Computed values

ZnSiCS, sheet; DFT-PBE; N(E) within ~0.4 eV of EF 0.218 states/eV per atom
ordered Sc0.5Al0.5N (Cmmm, No. 65), neutral vacant nitrogen site (Va_N) (next to 2 Al and 4 Sc), 32-atom supercell under +1.6% (110) biaxial strain ({100} of the parent cubic lattice), pure-element chemical potentials; DFT (LDA) (remark: doubtful: it includes the strain energy of another functional's geometry); ΔEf 4.25 eV
ordered Mg0.75Zn0.25O (R-3m, No. 166), (11-20) slab, 7.6 Å thick film; PET-OMAD-S (machine-learned potential); surface energy 2.12 J/m^2
scandium aluminate (R32, No. 155), gallium incorporated on the aluminum sublattice (Ga_Al), on 1 of 8 sublattice sites; DFT-r2SCAN; ΔE_sub 3.02 eV